MgScIrCu (F-43m) by r2SCAN → volume per atom 15.8 Å^3/atom
Sn2PbSi (C2/m) by MACE-MPA-0 (machine-learned potential) → volume per atom 32.5 Å^3/atom